Within HSE06, Mg3Zn2O5 (space group Immm) (at 4 GPa) is found to have a calculated smallest direct gap of 5.019 eV.